DFT results

orthorhombic titanium iridium silicide TiIrSi2 in #26, (010) surface plane, 9.3 Å thin film
functional: GGA-PBEsol
mean nearest-neighbor separation: 2.387 Å
vertical distance between the film's topmost and bottommost nuclei: 8.753 Å
minimum distance between any two atoms: 2.301 Å

In2PAs in R3m, (11-20) surface, 10.6 Å film
functional: rev-vdW-DF2
ionization energy: 5.15 eV

cubic intermetallic Nb3Ir in #223
functional: PW91
ΔEf: -0.41 eV atom⁻¹

monoclinic cobalt nickel silicide Co4NiSi10 in #12, Ge_Si (site 4 of 5), substitution level 1/30
functional: r²SCAN
near-Fermi-level density of states (DOS, window half-width ≈ 0.4 eV): 0.257 states/eV per atom

TiNbGe4 in F222, (110) surface, 8.7 Å film
functional: MACE-MPA-0 (machine-learned potential)
surface energy σ: 1.83 J/m²

orthorhombic ordered Hf0.25Ti0.75O2 in #71
functional: GGA-PBE
remark: doubtful: it includes the strain energy of another functional's geometry
ΔEf: -3.14 eV atom⁻¹

rhombohedral ordered LiTa0.5Nb0.5O3 in #146, V_Ta (q = 0), 40 atoms per supercell, pure elements as reference
functional: GGA-PBEsol
ΔEf: 18.04 eV

orthorhombic tantalum titanium molybdenum sulfide Ta2TiMoS8 in #25, V_Ta (q = 0) (site 2 of 2), cell size N_atoms = 24
functional: r2SCAN+D3(BJ)
average nearest-neighbor outward relaxation at the defect site: 0.051 Å
largest displacement of a host atom: 0.108 Å

CdCl2-type cobalt(II) chloride, 2D form, layer number N = 1
functional: rev-vdW-DF2
largest on-site spin moment: 2.482 Bohr magnetons

orthorhombic yttrium iridium carbide YIrC2 in #38, (010) surface plane, 11.6 Å thin film
functional: r²SCAN
near-Fermi-level density of states (DOS, window half-width ≈ 0.2 eV): 0.157 states/eV per atom

epsilon-tantalum mononitride in #189, (10-10) surface plane, 16.5 Å thin film
functional: MACE-MPA-0 (machine-learned potential)
surface energy σ: 1.73 J/m²

CoNiSnSi in P4mm, (110) surface, 9.1 Å film
functional: GGA-PBE
workfunction: 4.42 eV